{"formula": "SiGe₃C₄", "sg": "Pm-3m", "xc": "r2SCAN+rVV10", "remark": "doubtful: the cell and its end members may not have kept one structure", "mixing enthalpy with respect to Fm-3m GeC and Fm-3m SiC [meV per atom]": 57.23}